Simulation summary

## CH<sub>3</sub>OH* → CH<sub>2</sub>OH* + H* on Ir(111) precovered with 2.9 CH<sub>2</sub>CHCH<sub>2</sub>/nm², 1.03 nm² surface supercell
r2SCAN+rVV10//rev-vdW-DF2 results
remark: the same calculation in rev-vdW-DF2 missed its lab check on clean surfaces' barriers; it binds differently on the clean surface
transition-state destabilization relative to the clean surface, both energies referenced to the gas (positive = less stable): 0.29 eV

## the reaction Ru(CH3)Cp(CO)2* → Ru(CH3)(CO)2* + (Cp)* on Ru(0001) precovered with 10.1 H per nm², 1.59 nm² cell
rev-vdW-DF2 results
remark: this method missed its lab check on clean surfaces' barriers; the search may have missed a lower arrangement of the layer; DFT didn't follow the whole path; the clean surface's value is doubtful; it binds differently on the clean surface
transition-state destabilization relative to the clean surface, both energies referenced to the gas (positive = less stable): 0.35 eV